Simulation summary

P₂WO₈ in #164, two-dimensional structure, 1 layer by HSEsol → calculated bandgap 2.88 eV
Sc₆As₂S in #12 by optB88-vdW → calculated bandgap 0.00 eV